Relaxed structures from a DFT study of Zn on Hf's site near the interface of amorphous HfO2 on amorphous InGa3Zn2O8

They can include metastable forms and reference structures, such as a clean host or a free molecule. Learned potentials proposed many of the starting structures, and made any amorphous part.

A periodic cell (Ga30Hf39In10O160Zn21), relaxed in HSE06:
260
Lattice="11 0 0 0 11 0 0 0 25.96" pbc="T T T"
O 8.1 1.135 0.015
O 9.016 9.307 0.006
Ga 0.67 4.974 0.116
O 5.18 3.595 0.225
O 6.128 8.769 0.274
O 0.509 1.4 0.445
Ga 1.679 9.354 0.368
O 4.419 0.107 0.695
O 4.314 6.066 0.704
O 10.121 6.008 0.873
O 3.349 8.583 0.855
O 0.201 8.268 0.993
Zn 4.685 1.976 1.08
In 9.684 2.359 1.085
O 1.656 5.572 1.629
O 7.111 5.814 1.554
Zn 7.251 0.79 1.719
Zn 5.438 4.807 1.838
Zn 6.911 7.828 1.847
Ga 4.669 9.735 1.942
O 1.159 10.387 1.947
In 9.88 9.685 2.004
Ga 1.339 1.309 2.154
O 3.018 2.115 2.186
Ga 0.357 6.815 2.254
O 9.287 0.675 2.427
O 8.579 3.594 2.401
In 3.311 6.845 2.427
O 0.407 2.999 2.471
Ga 8.751 5.484 2.476
O 8.739 7.919 2.465
Zn 2.475 3.92 2.639
O 6.482 10.227 2.591
O 5.899 1.868 2.695
O 5.114 7.928 2.896
O 1.634 7.891 3.138
O 4.13 4.929 3.292
O 3.657 10.292 3.427
O 10.425 5.741 3.465
Zn 7.33 2.805 3.643
Ga 1.842 9.743 3.631
Zn 4.167 1.237 3.657
Ga 0.108 4.083 3.951
O 1.147 0.698 4.062
O 8.007 5.932 4.212
O 10.051 9.612 4.2
Ga 6.761 10.508 4.389
In 10.04 0.798 4.483
O 1.828 4.361 4.532
In 8.789 7.864 4.553
Ga 5.297 7.776 4.745
O 7.988 0.875 4.916
O 3.381 6.886 4.896
O 6.92 8.771 4.953
O 10.172 2.958 5.054
Ga 3.437 5.036 5.143
O 6.507 3.502 5.162
O 3.59 2.002 5.279
O 1.693 9.359 5.48
Ga 7.128 5.126 5.574
O 5.778 0.226 5.794
O 5.777 6.33 5.756
In 1.87 1.174 6.019
Zn 4.98 2.851 6.247
Ga 2.688 8.011 6.163
Zn 10.86 9.335 6.18
O 9.715 7.783 6.399
O 4.49 8.635 6.379
O 10.798 0.297 6.506
Ga 7.415 1.012 6.718
Ga 10.409 3.32 6.847
O 3.979 4.497 6.843
Ga 4.725 10.359 7.011
O 7.943 5.131 7.25
O 1.026 2.575 7.324
O 10.529 5.072 7.327
Zn 5.637 7.232 7.42
O 3.027 10.992 7.387
O 6.303 2.222 7.563
O 9.068 2.237 7.59
Ga 9.131 6.542 7.616
O 1.98 7.428 7.731
O 8.316 10.68 7.73
Ga 9.95 0.495 8.202
O 7.386 7.595 8.238
Zn 0.907 5.86 8.294
O 5.798 10.383 8.481
In 7.677 3.542 8.661
O 0.357 9.909 8.693
Ga 4.197 4.66 8.77
Ga 7.426 9.382 8.815
O 4.522 6.646 8.901
Ga 2.181 10.343 8.896
Zn 1.782 2.64 9.018
Zn 5.492 1.432 9.164
O 3.775 2.861 9.158
O 10.188 6.881 9.2
Ga 2.829 7.383 9.445
O 6.018 4.626 9.519
O 2.36 5.458 9.607
O 3.432 9.17 9.594
O 1.981 0.779 9.993
O 9.886 0.981 10.027
Ga 10.716 8.698 9.97
O 7.152 2.05 10.116
O 8.934 9.309 10.107
In 6.331 6.624 10.168
O 8.862 4.156 10.44
O 6.404 8.844 10.458
O 1.313 7.839 10.587
Ga 9.554 5.867 10.678
Ga 4.82 9.83 10.723
O 4.836 0.643 10.76
O 1.115 3.154 10.752
Ga 8.308 0.937 11.011
Zn 0.471 0.453 11.108
In 3.36 1.985 11.188
O 8.142 6.857 11.166
Ga 1.853 4.795 11.408
Zn 7.26 3.481 11.568
O 3.557 4.015 11.687
O 10.983 5.341 11.692
Ga 7.945 8.816 11.656
O 5.13 6.664 11.872
O 0.111 9.62 11.862
In 10.297 3.157 12.014
O 7.692 10.694 12.21
O 4.498 9.331 12.433
O 8.4 2.104 12.501
Ga 4.74 5.056 12.534
Ga 1.155 8.065 12.484
O 0.055 1.318 12.821
O 2.135 6.358 12.814
O 2.904 0.982 12.956
O 6.247 4.121 12.989
Zn 5.727 8.04 13.202
O 1.344 3.772 13.318
O 10.624 7.429 13.414
O 7.623 8.259 13.351
Zn 10.474 10.434 13.487
Zn 3.456 10.232 13.672
O 9.768 4.207 13.807
Hf 0.296 5.552 13.867
Hf 7.477 0.804 14.09
Hf 1.618 1.992 14.072
O 2.127 8.64 14.077
O 4.34 5.269 14.383
Zn 8.966 7.513 14.507
O 5.801 2.045 14.725
Hf 3.221 6.967 14.708
O 8.993 10.692 14.723
O 4.982 7.95 14.997
Hf 5.779 4.037 15.053
O 0.61 10.801 15.091
O 8.54 2.138 15.329
O 6.178 10.627 15.294
O 1.719 5.712 15.367
O 3.096 2.469 15.486
O 7.381 5.049 15.619
O 10.135 5.954 15.619
O 3.359 10.582 15.596
O 0.459 2.225 15.732
Hf 9.208 4.086 15.797
Hf 10.013 0.861 16.102
Hf 4.66 1.011 16.104
O 8.035 7.964 16.14
Hf 1.625 9.483 16.232
Hf 6.225 8.866 16.447
O 2.796 7.716 16.614
O 0.066 8.107 16.747
Hf 1.889 3.017 17.121
O 5.467 3.948 17.063
O 0.026 4.129 17.056
Hf 0.738 6.197 17.088
O 10.195 10.381 17.486
O 5.957 1.175 17.632
O 5.583 7.127 17.561
O 8.538 4.254 17.711
Hf 9.195 8.514 17.739
Hf 6.941 5.547 17.822
O 9.586 1.817 17.873
O 3.532 1.913 17.886
O 7.559 9.722 17.933
O 2.228 4.829 18.018
O 5.026 9.623 17.999
O 2.145 10.117 18.005
O 1.11 1.811 18.538
Hf 3.816 7.978 18.452
O 8.33 6.848 18.65
Hf 5.303 2.809 18.821
Hf 10.158 3.634 18.906
O 10.836 5.782 18.938
O 1.76 7.46 18.952
Hf 10.108 0.391 19.26
Hf 2.67 0.601 19.336
Hf 6.458 10.932 19.257
O 6.314 4.605 19.47
O 10.201 8.516 19.587
O 3.911 6.327 19.663
O 6.948 2.033 19.792
Hf 1.814 5.596 19.948
O 4.623 0.943 19.967
O 3.329 9.27 20.143
O 8.95 4.551 20.229
O 8.447 10.759 20.192
O 0.782 10.782 20.279
O 9.973 2.067 20.377
O 0.781 3.917 20.365
Hf 9.495 6.562 20.437
Hf 1.11 8.752 20.398
O 4.274 3.515 20.493
O 6.179 9.85 21.029
O 2.38 1.71 21.134
Hf 7.52 3.444 21.115
Hf 4.682 5.413 21.335
O 0.471 6.894 21.271
O 7.99 7.729 21.253
Hf 0.534 2.29 21.609
O 2.661 5.759 21.815
Hf 4.435 9.196 21.902
Hf 8.167 9.648 21.916
O 6.605 5.029 22.016
O 5.229 7.29 22.048
Hf 4.188 2.143 22.071
O 2.125 8.726 22.264
O 10.335 9.409 22.299
O 9.13 5.771 22.37
O 4.188 0.119 22.545
O 6.238 2.286 22.461
O 8.818 2.893 22.643
Hf 7.266 6.74 22.922
O 4.246 4.082 23.005
O 0.555 0.985 23.218
O 0.464 3.518 23.177
Hf 1.612 6.931 23.154
O 9.592 8.563 23.222
O 8.244 0.088 23.411
Zn 0.96 10.101 23.433
O 7.008 8.765 23.531
Hf 9.646 4.445 23.779
Hf 7.482 1.917 24.008
O 4.228 9.106 24.039
O 3.249 1.938 24.118
O 0.207 5.951 24.398
O 3.114 6.489 24.395
O 5.801 6.118 24.53
Hf 4.002 0.07 24.618
O 0.874 8.42 24.579
O 6.019 0.55 24.665
Hf 1.238 2.175 24.716
O 8.479 6.48 24.655
O 7.985 3.74 24.828
Hf 3.991 4.622 24.897
Hf 7.393 10.034 25.024
O 2.056 10.699 25.096
Hf 4.647 7.614 25.324
Hf 10.074 7.639 25.263
O 10.551 3.561 25.527
O 2.168 3.966 25.452
Zn 7.218 5.275 25.671

A periodic cell (Ga30Hf39In10O160Zn21, charge -1, net moment 1 μB), relaxed in HSE06:
260
Lattice="11 0 0 0 11 0 0 0 25.96" pbc="T T T"
O 6.288 8.415 0.018
Ga 0.851 4.9 0.128
O 0.674 1.349 0.392
O 0.634 7.941 0.649
Ga 1.821 9.327 0.583
O 4.481 5.754 0.72
O 4.2 10.996 0.728
O 10.227 5.883 0.917
O 3.473 8.445 0.936
Zn 4.722 1.909 0.958
In 9.747 2.411 1.075
O 7.559 10.007 1.457
O 7.167 5.82 1.64
Zn 7.21 0.908 1.714
O 1.793 5.477 1.664
Zn 7.048 7.944 1.778
In 9.669 9.843 1.857
O 0.979 10.324 1.931
Zn 5.66 4.577 2.042
Ga 1.388 1.266 2.136
Ga 4.473 9.772 2.127
O 3.126 2.026 2.211
O 6.183 2.614 2.17
Ga 0.462 6.762 2.195
O 0.559 2.991 2.419
In 3.422 6.763 2.431
O 8.99 7.786 2.368
O 9.343 0.88 2.498
O 8.893 3.722 2.517
Ga 8.879 5.612 2.478
Zn 2.569 3.838 2.687
O 5.198 8.056 2.881
O 5.686 0.061 3.054
O 1.651 7.839 3.102
O 4.193 4.91 3.361
O 10.564 5.789 3.523
O 3.281 10.135 3.495
Zn 7.536 2.916 3.596
Zn 4.002 0.999 3.713
Ga 1.45 9.632 3.722
Ga 0.123 4.067 3.872
O 10.257 9.636 4
O 1.146 0.725 4.086
O 8.146 6.031 4.267
In 10.064 0.796 4.503
In 9.02 7.934 4.488
Ga 6.722 10.628 4.472
O 1.856 4.267 4.576
Ga 5.42 7.854 4.715
O 7.067 8.865 4.721
O 3.435 6.893 4.878
O 8.011 0.92 4.968
O 10.216 2.966 5.041
O 6.608 3.546 5.111
Ga 3.424 5.047 5.146
O 3.664 1.936 5.307
Ga 7.204 5.186 5.546
O 1.57 9.273 5.586
O 5.873 6.417 5.728
O 5.856 0.211 5.998
In 1.882 1.219 6.018
Ga 2.736 8.018 6.124
Zn 5.053 2.897 6.163
O 4.549 8.671 6.35
O 9.705 7.881 6.45
O 10.785 0.317 6.572
Zn 10.975 9.315 6.677
Ga 7.419 1.077 6.764
Ga 10.443 3.392 6.8
O 4.051 4.523 6.828
Ga 4.722 10.356 7.118
O 1.038 2.618 7.32
O 10.535 5.132 7.307
O 7.94 5.181 7.267
Zn 5.65 7.231 7.416
O 3.008 10.977 7.389
O 6.31 2.312 7.577
O 9.085 2.329 7.585
Ga 9.12 6.596 7.619
O 2.047 7.413 7.718
O 8.286 10.762 7.815
Ga 9.894 0.655 8.197
O 7.394 7.635 8.243
Zn 0.929 5.885 8.275
O 5.756 10.37 8.625
In 7.685 3.6 8.669
O 0.407 9.785 8.665
Ga 4.211 4.665 8.757
O 4.546 6.65 8.898
Ga 7.44 9.403 8.862
Ga 2.192 10.32 8.904
Zn 1.785 2.646 9.015
Zn 5.468 1.537 9.185
O 3.773 2.875 9.158
O 10.197 6.888 9.211
Ga 2.852 7.38 9.449
O 6.016 4.632 9.555
O 2.374 5.454 9.599
O 3.448 9.167 9.603
O 1.958 0.768 9.969
O 9.903 0.987 10.03
Ga 10.727 8.674 10.01
O 7.178 2.056 10.095
O 8.955 9.308 10.13
In 6.327 6.635 10.192
O 8.874 4.154 10.438
O 6.434 8.825 10.491
O 1.338 7.815 10.603
Ga 9.562 5.86 10.679
Ga 4.872 9.885 10.668
O 4.828 0.707 10.776
O 1.139 3.14 10.759
Ga 8.312 0.94 11.014
Zn 0.482 0.441 11.12
In 3.312 1.994 11.207
O 8.151 6.845 11.172
Ga 1.856 4.8 11.403
Zn 7.257 3.48 11.559
O 3.547 4.015 11.703
O 10.989 5.322 11.687
Ga 7.966 8.804 11.678
O 5.105 6.668 11.88
O 0.109 9.6 11.853
In 10.296 3.152 12.033
O 7.7 10.688 12.204
O 4.55 9.383 12.391
O 8.381 2.104 12.497
Ga 4.737 5.054 12.539
Ga 1.157 8.036 12.491
O 0.004 1.294 12.803
O 2.131 6.321 12.818
O 2.832 0.947 12.93
O 6.244 4.119 12.974
Zn 5.721 8.064 13.189
O 1.296 3.721 13.33
O 10.617 7.407 13.404
O 7.628 8.242 13.365
Zn 10.43 10.418 13.473
Zn 3.474 10.223 13.635
O 9.73 4.21 13.805
Hf 0.282 5.526 13.871
O 2.132 8.625 14.047
Hf 7.436 0.796 14.088
Hf 1.567 1.935 14.096
O 4.335 5.248 14.389
Zn 8.947 7.454 14.532
O 5.75 2.029 14.71
Hf 3.212 6.939 14.705
O 8.965 10.69 14.714
Hf 5.789 4.025 15.048
O 4.956 7.948 14.97
O 0.593 10.835 15.059
O 8.48 2.132 15.326
O 6.16 10.618 15.28
O 1.694 5.695 15.363
O 3.024 2.42 15.497
O 3.349 10.566 15.545
O 7.377 5.052 15.594
O 10.112 5.944 15.613
O 0.372 2.252 15.72
Hf 9.194 4.071 15.813
Hf 9.965 0.863 16.097
Hf 4.625 0.998 16.11
O 7.996 7.925 16.15
Hf 1.603 9.47 16.174
Hf 6.198 8.858 16.444
O 2.756 7.699 16.587
O 0.035 8.114 16.701
O 5.45 3.927 17.034
Hf 1.84 2.993 17.139
O 10.996 4.132 17.07
Hf 0.72 6.208 17.091
O 5.527 7.144 17.532
O 10.14 10.389 17.473
O 5.944 1.169 17.621
O 8.486 4.275 17.705
Hf 9.167 8.509 17.744
Hf 6.894 5.584 17.824
O 9.544 1.844 17.859
O 3.513 1.891 17.886
O 7.521 9.707 17.918
O 2.151 10.108 17.914
O 2.216 4.822 17.996
O 4.988 9.647 17.972
Hf 3.745 8.019 18.435
O 1.067 1.745 18.508
O 8.263 6.861 18.677
Hf 5.287 2.818 18.813
Hf 10.096 3.658 18.921
O 10.786 5.77 18.911
O 1.712 7.468 18.936
Hf 10.094 0.422 19.233
Hf 6.438 10.936 19.248
Hf 2.675 0.529 19.323
O 6.165 4.695 19.445
O 10.199 8.458 19.523
O 3.884 6.403 19.664
O 6.932 2.055 19.778
Hf 1.798 5.586 19.924
O 4.627 0.921 19.972
O 3.26 9.359 20.091
O 8.419 10.788 20.149
O 8.877 4.548 20.238
O 0.767 10.768 20.199
O 0.761 3.883 20.308
O 9.913 2.079 20.407
O 4.215 3.462 20.439
Hf 9.477 6.553 20.442
Hf 1.06 8.745 20.448
O 6.173 9.815 21.022
O 2.357 1.639 21.101
Hf 7.566 3.33 21.225
Hf 4.738 5.343 21.238
O 0.463 6.825 21.218
O 8.11 7.778 21.345
Hf 0.532 2.263 21.588
O 2.669 5.653 21.748
Hf 4.369 9.077 21.898
O 10.359 9.529 21.948
Hf 8.067 9.763 21.936
Hf 4.184 2.044 22.03
O 6.641 4.958 21.99
O 5.323 7.234 22.007
O 2.255 8.536 22.209
O 9.171 5.754 22.397
O 6.199 2.201 22.459
O 4.21 10.998 22.528
O 8.745 2.874 22.786
O 4.219 4.002 22.895
Hf 7.31 6.703 22.934
O 0.465 3.509 23.124
Hf 1.61 6.789 23.093
O 0.512 0.959 23.217
O 8.121 0.132 23.445
Zn 0.636 10.073 23.547
O 7.433 8.68 23.611
O 0.172 8.2 23.794
Hf 9.635 4.42 23.86
O 3.173 1.735 24.037
O 4.383 8.963 24.008
Hf 7.276 1.971 24.233
O 3.103 6.437 24.39
O 0.317 5.816 24.476
O 5.812 5.981 24.467
Hf 3.988 10.904 24.593
Hf 1.248 2.2 24.662
O 8.54 6.34 24.68
O 5.989 0.368 24.848
Hf 4.157 4.474 24.809
O 8.041 3.755 24.977
O 2.058 10.215 24.979
Hf 7.51 9.995 25.239
Hf 10.129 7.456 25.321
O 2.315 3.865 25.439
Hf 4.654 7.461 25.353
O 5.383 3.05 25.453
O 10.66 3.517 25.523
O 9.421 9.31 25.721
Zn 7.203 5.294 25.755
O 8.235 1.21 25.942

A periodic cell (Ga30Hf39In10O160Zn21, charge -2), relaxed in HSE06:
260
Lattice="11 0 0 0 11 0 0 0 25.96" pbc="T T T"
O 6.292 8.458 0.002
O 5.125 3.465 0.06
Ga 0.759 4.887 0.143
O 0.665 1.369 0.413
Ga 1.762 9.363 0.535
O 4.297 0.023 0.715
O 4.387 5.967 0.721
O 0.567 7.978 0.736
O 10.197 5.88 0.929
O 3.427 8.535 0.931
Zn 4.687 1.895 1.082
In 9.74 2.381 1.083
O 7.551 10.017 1.453
O 7.12 5.761 1.587
Zn 7.217 0.892 1.701
O 1.744 5.461 1.667
Zn 5.564 4.483 1.849
Zn 6.993 7.896 1.756
In 9.652 9.812 1.862
O 0.953 10.326 1.94
Ga 4.439 9.773 2.129
Ga 1.353 1.248 2.169
Ga 0.448 6.749 2.224
O 3.081 1.984 2.288
O 6.233 2.48 2.256
O 0.538 2.986 2.437
In 3.397 6.776 2.422
O 8.909 7.757 2.361
O 9.363 0.852 2.509
O 8.902 3.717 2.523
Ga 8.822 5.602 2.452
Zn 2.527 3.825 2.682
O 5.181 8.045 2.878
O 1.643 7.803 3.149
O 5.641 10.986 3.104
O 4.171 4.869 3.314
O 10.516 5.799 3.538
O 3.238 10.118 3.498
Zn 7.533 2.932 3.608
Ga 1.422 9.603 3.722
Zn 3.994 0.955 3.765
Ga 0.078 4.069 3.873
O 10.247 9.585 3.997
O 1.113 0.702 4.115
O 8.097 5.997 4.251
In 10.044 0.765 4.513
In 9.001 7.885 4.482
Ga 6.708 10.582 4.491
O 1.818 4.274 4.583
Ga 5.41 7.812 4.706
O 7.055 8.822 4.755
O 3.45 6.867 4.873
O 8.01 0.852 4.998
O 10.185 2.953 5.044
Ga 3.418 5.013 5.111
O 6.63 3.498 5.163
O 3.645 1.921 5.338
Ga 7.188 5.158 5.556
O 1.557 9.247 5.594
O 5.861 6.387 5.741
O 5.842 0.187 6.017
In 1.863 1.191 6.029
Ga 2.728 7.988 6.112
Zn 5.044 2.877 6.177
O 9.691 7.851 6.448
O 4.536 8.647 6.355
O 10.766 0.285 6.585
Zn 10.961 9.283 6.678
Ga 7.403 1.052 6.773
Ga 10.426 3.372 6.8
O 4.036 4.505 6.816
Ga 4.708 10.327 7.129
O 1.016 2.592 7.323
O 10.527 5.109 7.314
O 7.937 5.161 7.274
Zn 5.643 7.224 7.416
O 2.996 10.952 7.393
O 6.298 2.285 7.595
O 9.073 2.306 7.591
Ga 9.114 6.574 7.625
O 2.044 7.385 7.712
O 8.267 10.743 7.84
Ga 9.879 0.635 8.204
Zn 0.928 5.859 8.269
O 7.386 7.613 8.251
O 5.738 10.334 8.641
In 7.677 3.579 8.672
Ga 4.203 4.65 8.744
O 0.4 9.751 8.667
O 4.542 6.633 8.898
Ga 7.435 9.378 8.875
Ga 2.179 10.294 8.904
Zn 1.779 2.629 9.008
Zn 5.459 1.525 9.197
O 3.764 2.862 9.152
O 10.194 6.867 9.213
Ga 2.845 7.357 9.446
O 6.008 4.614 9.544
O 2.371 5.433 9.596
O 3.437 9.144 9.602
O 1.949 0.75 9.956
O 9.897 0.964 10.033
Ga 10.726 8.65 10.018
O 7.173 2.037 10.106
O 8.957 9.28 10.14
In 6.324 6.613 10.192
O 8.874 4.134 10.437
O 6.437 8.805 10.499
O 1.336 7.792 10.607
Ga 9.562 5.84 10.68
Ga 4.871 9.869 10.653
O 4.814 0.691 10.777
O 1.142 3.119 10.754
Ga 8.312 0.925 11.024
Zn 0.483 0.426 11.119
In 3.296 1.983 11.203
O 8.147 6.819 11.172
Ga 1.854 4.778 11.406
Zn 7.259 3.464 11.563
O 3.547 4.001 11.702
O 10.994 5.306 11.679
Ga 7.968 8.782 11.687
O 5.1 6.656 11.875
O 0.116 9.588 11.857
In 10.296 3.142 12.042
O 7.707 10.668 12.212
O 4.55 9.365 12.377
O 8.377 2.092 12.503
Ga 4.728 5.046 12.546
Ga 1.159 8.021 12.494
O 10.991 1.281 12.791
O 2.137 6.307 12.823
O 2.806 0.925 12.908
O 6.241 4.115 12.965
Zn 5.716 8.05 13.19
O 1.29 3.702 13.318
O 10.616 7.388 13.388
O 7.626 8.212 13.367
Zn 10.432 10.414 13.473
Zn 3.483 10.217 13.617
O 9.725 4.216 13.795
Hf 0.29 5.514 13.872
O 2.131 8.615 14.047
Hf 7.439 0.783 14.101
Hf 1.557 1.909 14.103
O 4.347 5.245 14.395
Zn 8.939 7.407 14.536
O 5.751 2.026 14.713
Hf 3.211 6.932 14.72
O 8.981 10.684 14.72
Hf 5.814 4.024 15.046
O 4.949 7.942 14.968
O 0.624 10.884 15.046
O 8.472 2.126 15.328
O 6.166 10.611 15.271
O 1.702 5.675 15.37
O 3.013 2.402 15.479
O 3.364 10.56 15.513
O 7.407 5.042 15.578
O 10.123 5.944 15.605
O 0.326 2.315 15.687
Hf 9.232 4.051 15.822
Hf 9.976 0.877 16.096
Hf 4.633 0.992 16.116
O 7.983 7.907 16.142
Hf 1.615 9.491 16.167
Hf 6.189 8.851 16.456
O 2.736 7.699 16.599
O 0.039 8.133 16.67
O 5.456 3.955 17.023
Hf 1.864 3.052 17.119
O 0.025 4.165 17.074
Hf 0.74 6.244 17.099
O 5.523 7.157 17.546
O 10.171 10.398 17.46
O 5.957 1.185 17.61
O 8.514 4.282 17.695
Hf 9.166 8.52 17.718
O 9.561 1.851 17.85
Hf 6.912 5.596 17.802
O 3.538 1.94 17.868
O 4.981 9.674 17.943
O 7.524 9.71 17.899
O 2.209 10.156 17.868
O 2.233 4.874 18.01
O 1.099 1.82 18.465
Hf 3.719 8.07 18.467
O 8.274 6.864 18.649
Hf 5.306 2.831 18.804
Hf 10.138 3.666 18.916
O 10.798 5.801 18.902
O 1.698 7.537 18.976
Hf 10.099 0.423 19.234
Hf 2.698 0.567 19.307
Hf 6.443 10.938 19.268
O 6.241 4.682 19.428
O 10.167 8.466 19.494
O 3.881 6.441 19.689
O 6.949 2.075 19.767
Hf 1.794 5.654 19.942
O 4.643 0.968 19.963
O 3.286 9.427 20.089
O 0.836 10.832 20.111
O 8.406 10.815 20.111
O 8.914 4.559 20.228
O 0.775 3.929 20.313
O 9.976 2.084 20.367
Hf 9.468 6.564 20.428
O 4.29 3.506 20.472
Hf 0.958 8.829 20.53
O 6.164 9.816 20.978
O 2.387 1.702 21.099
Hf 7.525 3.412 21.166
O 0.433 6.834 21.245
Hf 4.704 5.402 21.292
O 8.069 7.764 21.297
Hf 0.554 2.302 21.584
O 2.662 5.667 21.775
Hf 4.411 9.156 21.865
O 10.341 9.546 21.853
Hf 8.334 9.719 21.888
Hf 4.207 2.096 22.048
O 6.619 5.009 21.99
O 5.304 7.278 22.036
O 2.228 8.564 22.195
O 9.15 5.788 22.389
O 4.21 0.068 22.529
O 6.244 2.227 22.455
O 8.816 2.891 22.656
Hf 7.294 6.751 22.942
O 4.244 4.022 22.963
O 0.477 3.525 23.135
Hf 1.57 6.841 23.107
O 0.525 0.979 23.2
O 8.314 0.105 23.419
Zn 0.521 10.076 23.456
O 7.521 8.71 23.594
Hf 9.624 4.436 23.82
O 0.305 8.231 23.98
O 4.384 9.037 23.989
O 3.208 1.805 24.088
Hf 7.497 1.854 24.051
O 3.065 6.491 24.403
O 0.265 5.813 24.471
O 5.776 6.044 24.474
Hf 4 10.956 24.597
Hf 1.243 2.188 24.668
O 8.521 6.324 24.685
O 6.051 0.448 24.753
O 7.978 3.713 24.843
Hf 4.022 4.604 24.847
O 2.053 10.318 24.98
Hf 7.525 10.006 25.237
Hf 10.114 7.446 25.348
Hf 4.64 7.544 25.346
O 2.218 3.904 25.425
O 10.591 3.5 25.51
Zn 7.156 5.232 25.693
O 9.406 9.307 25.733
O 8.276 1.19 25.91
